First-principles data

With r2SCAN+rVV10, we obtain for Cs4P3 (space group Cmcm) a net spin moment of 0.0 Bohr magnetons per atom.